{"formula": "a CuInP2S6-type monolayer of AgAlP2Se6", "case": "in a form with no polar shift, on its own relaxed lattice", "xc": "r2SCAN", "remark": "not checked against measurements; it has no polar well", "energy relative to the polar form [meV per 10-atom cell]": -0.01}
{"formula": "a CuInP2S6-type monolayer of CuAlP2Se6", "case": "in a form with the mobile ion in the middle plane, moved towards the phosphorus, on the polar form's lattice", "xc": "PBEsol", "remark": "not checked against measurements", "energy relative to the polar form [meV per 10-atom cell]": 0.64}